First-principles data

* Cr₃RuAl₄ (P4/mmm): mBEEF electronic density of states near the Fermi level (within about 0.2 eV) 0.330 states/eV per atom, spin polarisation of the electronic states near the Fermi level -53.61 %, largest on-site spin moment 3.121 μB